First-principles data

Ni6PdPt (space group P4/mmm) was studied in DFT (r2SCAN), where its N(EF) with SOC equals 1.26 per eV per atom.

Within DFT (r2SCAN), Ag2TiF6 (space group P-31m) (remark: elastically unstable) is found to have an elastic tensor component C11 of 69.8 GPa, an elastic tensor component C12 of 56.1 GPa, an elastic tensor component C13 of 63.7 GPa, an elastic tensor component C33 of 84.1 GPa, an elastic tensor component C44 of 10.2 GPa and an elastic tensor component C15 of 11.7 GPa.

DyMnB4 (space group Pbam) was studied in DFT (r2SCAN) (remark: 4f moments left out), where its slope of ln(magnetic moment) vs. ln(volume) equals 2.51 and its bulk modulus −V(∂P/∂V) equals 189 GPa.

Within DFT (r2SCAN), Nb6RhPd (space group Pm-3) is found to have a theoretical electronic band gap of 0.0 eV.

NiPt2 (space group P21/c) was studied in DFT (r2SCAN), where its N(EF) with SOC equals 0.92 per eV per atom and its E_coh (SOC) equals 5.03 eV per atom.

Within DFT (r2SCAN), Sc4MnZn3 (space group P4/mmm) is found to have a σ_abs/V for a small spherical nanoparticle in water at λ = 400–700 nm of 19 μm²/μm³ and a σ_abs/V for a small spherical nanoparticle in water at λ = 700–1350 nm of 9.1 μm²/μm³.

Within DFT (r2SCAN), MgCu2Al (space group P63/mmc) is found to have an ε2^inter(3 eV) of 9.4 and an ε2^inter(5 eV) of 4.4.

Within r2SCAN+U, WMo2O6 (space group P42/mnm) is found to have a B0 of 219 GPa.

Within DFT (r2SCAN), YCo2GeB (space group I4mm) is found to have a CIE 1976 lightness of 72, a colour parameter a* of 3, a b* (CIELAB color) of 1 and a chroma (C*ab) of 3.

TiPt3Al2 (space group Pmmm) was studied in DFT (r2SCAN), where its theoretical electronic band gap equals 0.0 eV.

Within r2SCAN+rVV10, C7H7MgNO6 (space group C2/c) is found to have an effective mass mn* for electrons 5° away from the c axis of 2.6 m_e, an electron effective mass at 5° from the normal to the bc plane of 4.3 m_e and an electron effective mass along b of 4.8 m_e.

Within DFT (r2SCAN), Sc5NiCu4 (space group P4/mmm) is found to have an ε2^inter(3 eV) of 8.0 and an ε2^inter(5 eV) of 7.6.